First-principles data

According to r²SCAN, an O atom (bonded to 1 In, 1 Ga and 1 Zn; 2.91 Å from the defect) at interstitial H (charge -1; as H on metal; nearest metals Ga at 1.6 Å, Ga at 2.0 Å, Ga at 2.9 Å, In at 3.0 Å and Zn at 3.3 Å) in amorphous In-Ga-Zn oxide (In:Ga:Zn = 1:3:6) (remark: such values missed their lab check; a learned potential made the glass; usually not the lowest form at this charge) has a NQCC C_Q for ¹⁷O of 4.76 MHz and a η (EFG) of 0.07.

At the rev-vdW-DF2 level, the band of the wag of BH2 bonded to Ge and Si (mixed with the bend of SiH bonded to B and two Si; one mode per cell) at the reacting site after the step BH3(g) → BH2* + H* (at the two atoms of one dimer (bare Si and bare Ge)) on otherwise H-covered Si(001)-2×1 (2.4 nm² cell) (remark: not checked against measurements; other bonds also changed, which the equation doesn't show; the product may have lower forms) shows an out-of-plane IR intensity per cell of 3.0 km/mol.

At the LAK on r2SCAN geometries level, V-doped 4H-SiC (P6₃mc, 3.0×10²¹ cm⁻³, 6.25% of Si sites substituted) (periodic array of neutral dopants, site beside 4 C (quasi-cubic), at the undoped r2SCAN lattice, no spin-orbit coupling) (remark: not checked against measurements) shows a net magnetisation per impurity atom of 1 μB, a site-projected magnetic moment of V of 0.99 μB and a spin magnetic moment on the atoms coordinating V of -0.12 μB.

According to HSE, the Zr-K pair (Zr(Si)–K(i)) in alpha-quartz SiO2 (No. 154) (charge 0, spin 1/2, about C1 symmetry, nucleus: O with 1 Si at 1.58 Å, 1 Zr at 2.02 Å and 1 K at 2.58 Å, 2.02 Å from the atom with the most spin) (remark: this charge is never the stable one) has an isotropic ¹⁷O hyperfine constant A_iso of -7.06 MHz, a uniaxial hyperfine constant b of the oxygen-17 nucleus (A∥ = a + 2b) of -2.06 MHz, a CQ(¹⁷O) of -3.20 MHz, a quadrupole asymmetry parameter of 0.15, a ∫(ρ↑ − ρ↓) dV over the atom's Voronoi cell of 0.045 electrons and an atomic s spin population ρs (PAW sphere) of 0.001 electrons.

At the r2SCAN on HSE06 geometries level, the Ca-Ta pair (Ca(Hf)–Ta(Hf)) in monoclinic HfO2 (No. 14) (charge -2, spin 1/2, about C1 symmetry, nucleus: Hf with 7 O at 2.06 to 2.25 Å, 3.43 Å from the atom with the most spin) shows a ∫(ρ↑ − ρ↓) dV over the atom's Voronoi cell of 0.015 electrons.

At the HISS level, an O vacancy near the interface of SiO2 on Si0.5Ge0.5(001) strained to Si (2.0 Å into the amorphous SiO2 from interface 1, total charge 0, reaction: Si-Si + H2 → Si-H + H-Si) (remark: one path at one site in one model; may include a change elsewhere in the stack; not checked against measurements) shows an energy of the initial state with respect to the neutral site plus free H2 of 0.23 eV, a ΔETS vs. neutral site + H2(g) of 2.15 eV and an EFS relative to neutral site + H2(g) of -0.62 eV.

According to r²SCAN, dissolved Nb in TiC (No. 225) (rich limits from the elemental reference phases or the onset of spontaneous vacancy formation, neglecting secondary compound phases) (remark: not checked against measurements) has an activation energy for interstitial diffusion at equilibrium under Ti-rich conditions, referenced to the most stable site of 11.77 eV and an activation energy for interstitial diffusion at equilibrium under C-rich conditions, referenced to the most stable site of 12.57 eV.

At the HSE level, N on O's site with added H near the interface of amorphous Al2O3 on amorphous InGaZnO4 (0.2 Å into the amorphous InGaZnO4 from interface 1) (remark: one site in one model; includes a wider rearrangement of the stack; the passivant doesn't stay bonded at the defect; not checked against measurements) shows a H binding energy at fixed charge state q = +3 (free-atom reference, positive = bound) of 3.58 eV.